DFT results

Within transition-state theory on HSE06-D3(BJ)//r²SCAN+rVV10, Si2Cl6 adsorbed on methyl-terminated amorphous SiO2 with residual OH (2.8 Si-CH3 and 1.4 OH per nm²), a model of SiOCH (supercell area of 1.45 nm²) (remark: not checked against measurements; one patch of a glass that a learned potential made; the slab may have a lower form) is found to have a k_B T² d ln k_des/dT for molecular desorption at 250 °C of 0.60 eV, a log10 of the molecular desorption rate constant in s⁻¹ at 150 °C of 9.6, a log10 of the molecular desorption rate constant in s⁻¹ at 250 °C of 11.0, a log10 of the molecular desorption rate constant in s⁻¹ at 350 °C of 11.9 and a log10 of the molecular desorption rate constant in s⁻¹ at 450 °C of 12.6.
Within transition-state theory on optB88-vdW//r²SCAN+rVV10, tetrakis(dimethylamido)hafnium adsorbed on a full inhibitor layer of pivalic acid (bound by tBuCOOH + NH2* → C5H9O2* + NH3; 3.4 per nm²), less one molecule per cell, on a-Si3N4 with 4.3 NH2/nm² and 4.3 NH/nm² (supercell area of 1.16 nm²) (remark: not checked against measurements; one patch of a glass that a learned potential made; the slab has a lower form; with estimated vibrations) is found to have a k_B T² d ln k_des/dT for molecular desorption at 250 °C of 0.96 eV, a log10 of the molecular desorption rate constant in s⁻¹ at 150 °C of 7.6, a log10 of the molecular desorption rate constant in s⁻¹ at 250 °C of 9.8 and a log10 of the molecular desorption rate constant in s⁻¹ at 350 °C of 11.3.
MoCl5 adsorbed on a full inhibitor layer of thiophene (bound by thiophene → C4H3S* + ½ H2; 3.9 per nm²), less one molecule per cell, on bare TiN(100) (1.78 nm² cell) was studied in transition-state theory on optB88-vdW//r²SCAN+rVV10 (remark: not checked against measurements; its electronic state is in doubt; with estimated vibrations), where its k_B T² d ln k_des/dT for molecular desorption at 400 °C equals 3.49 eV, its log10 of the molecular desorption rate constant in s⁻¹ at 250 °C equals -14.4, its log10 of the molecular desorption rate constant in s⁻¹ at 400 °C equals -6.9 and its log10 of the molecular desorption rate constant in s⁻¹ at 550 °C equals -2.1.
Within transition-state theory on r²SCAN+rVV10, tricarbonyl(2,3-dimethylbutadiene)ruthenium adsorbed on a full inhibitor layer of acetylacetone (enol) (bound by Hacac → C5H7O2* + ½ H2; 2.5 per nm²) on bare Ru(0001) surface (supercell area of 1.57 nm²) (remark: not checked against measurements; it binds more strongly between the inhibitors; rates may be too high at low temperature; with estimated vibrations) is found to have a k_B T² d ln k_des/dT for molecular desorption at 250 °C of 0.68 eV, a base-10 logarithm of the Arrhenius A factor for non-dissociative desorption in s⁻¹ at 250 °C of 18.4, a log10 of the molecular desorption rate constant in s⁻¹ at 150 °C of 10.4, a log10 of the molecular desorption rate constant in s⁻¹ at 250 °C of 11.9 and a log10 of the molecular desorption rate constant in s⁻¹ at 350 °C of 13.0.
Within transition-state theory on optB88-vdW//r²SCAN+rVV10, tricarbonyl(cycloheptatriene)molybdenum adsorbed on bare W(110) surface (supercell area of 1.13 nm²) (remark: not checked against measurements; the adsorbed molecule has a nearly broken bond) is found to have a k_B T² d ln k_des/dT for molecular desorption at 250 °C of 5.44 eV, a log10 of the molecular desorption rate constant in s⁻¹ at 150 °C of -43.4, a log10 of the molecular desorption rate constant in s⁻¹ at 250 °C of -31.0, a log10 of the molecular desorption rate constant in s⁻¹ at 350 °C of -22.6 and a log10 of the molecular desorption rate constant in s⁻¹ at 450 °C of -16.6.
Bis(ethylbenzene)molybdenum adsorbed on a full inhibitor layer of butanal (bound by butanal → C4H7O* + ½ H2; 5.9 per nm²), less one molecule per cell, on bare Mo(110) surface (supercell area of 1.54 nm²) was studied in transition-state theory on r²SCAN+rVV10 (remark: not checked against measurements; with estimated vibrations), where its k_B T² d ln k_des/dT for molecular desorption at 250 °C equals 0.57 eV, its base-10 logarithm of the Arrhenius A factor for non-dissociative desorption in s⁻¹ at 250 °C equals 18.4, its log10 of the molecular desorption rate constant in s⁻¹ at 150 °C equals 11.6 and its log10 of the molecular desorption rate constant in s⁻¹ at 250 °C equals 13.0.
Methoxo(methyl)bis(methylcyclopentadienyl)hafnium adsorbed on a full inhibitor layer of trimethoxy(propyl)silane (bound by Si(nPr)(OMe)3 + H* → SiC5H13O2* + CH4O; 2.5 per nm²) on amorphous HfO2 with 6.7 OH per nm² (1.19 nm² cell) was studied in transition-state theory on rev-vdW-DF2//r²SCAN+rVV10 (remark: not checked against measurements; one patch of a glass that a learned potential made; with estimated vibrations), where its k_B T² d ln k_des/dT for molecular desorption at 250 °C equals 0.61 eV, its log10 of the molecular desorption rate constant in s⁻¹ at 150 °C equals 11.5 and its log10 of the molecular desorption rate constant in s⁻¹ at 250 °C equals 12.9.
MoCl5 adsorbed on a full inhibitor layer of trichloro(propyl)silane (bound by Si(nPr)Cl3 + H* → SiC3H7Cl2* + HCl; 2.7 per nm²) on amorphous Al2O3 surface with an OH density of 7.2 nm⁻² (supercell area of 1.11 nm²) was studied in transition-state theory on optB88-vdW//r²SCAN+rVV10 (remark: not checked against measurements; one patch of a glass that a learned potential made; the slab has a lower form; with estimated vibrations), where its k_B T² d ln k_des/dT for molecular desorption at 400 °C equals 0.92 eV, its log10 of the molecular desorption rate constant in s⁻¹ at 250 °C equals 7.6, its log10 of the molecular desorption rate constant in s⁻¹ at 400 °C equals 9.6 and its log10 of the molecular desorption rate constant in s⁻¹ at 550 °C equals 10.9.
MoO2Cl2 adsorbed on a full inhibitor layer of acetic acid (bound by AcOH + OH* → C2H3O2* + H2O; 3.9 per nm²) on amorphous Ta2O5 surface with an OH density of 4.7 nm⁻² (supercell area of 1.27 nm²) was studied in transition-state theory on HSE06-D3(BJ)//r²SCAN+rVV10 (remark: not checked against measurements; one patch of a glass that a learned potential made; the slab has a lower form; with estimated vibrations), where its k_B T² d ln k_des/dT for molecular desorption at 400 °C equals 1.40 eV, its log10 of the molecular desorption rate constant in s⁻¹ at 250 °C equals 5.4, its log10 of the molecular desorption rate constant in s⁻¹ at 400 °C equals 8.4 and its log10 of the molecular desorption rate constant in s⁻¹ at 550 °C equals 10.3.
Tetrakis(dimethylamido)hafnium adsorbed on a full inhibitor layer of (dimethylamino)trimethylsilane (bound by SiMe3(NMe2) → SiC5H14N* + ½ H2; 1.8 per nm²), less one molecule per cell, on bare Pt(111) surface (supercell area of 1.67 nm²) was studied in transition-state theory on r²SCAN+rVV10 (remark: not checked against measurements; with estimated vibrations), where its k_B T² d ln k_des/dT for molecular desorption at 250 °C equals 3.44 eV, its base-10 logarithm of the Arrhenius A factor for non-dissociative desorption in s⁻¹ at 250 °C equals 23.0, its log10 of the molecular desorption rate constant in s⁻¹ at 150 °C equals -18.0, its log10 of the molecular desorption rate constant in s⁻¹ at 250 °C equals -10.1 and its log10 of the molecular desorption rate constant in s⁻¹ at 350 °C equals -4.8.
Bis(ethylcyclopentadienyl)ruthenium adsorbed on a full inhibitor layer of hexanethiol (bound by HexSH → C6H13S* + ½ H2; 6.1 per nm²), less one molecule per cell, on bare Cu(111) surface (supercell area of 1.48 nm²) was studied in transition-state theory on optB88-vdW//r²SCAN+rVV10 (remark: not checked against measurements; with estimated vibrations), where its k_B T² d ln k_des/dT for molecular desorption at 250 °C equals 0.74 eV, its log10 of the molecular desorption rate constant in s⁻¹ at 150 °C equals 9.4, its log10 of the molecular desorption rate constant in s⁻¹ at 250 °C equals 11.1 and its log10 of the molecular desorption rate constant in s⁻¹ at 350 °C equals 12.2.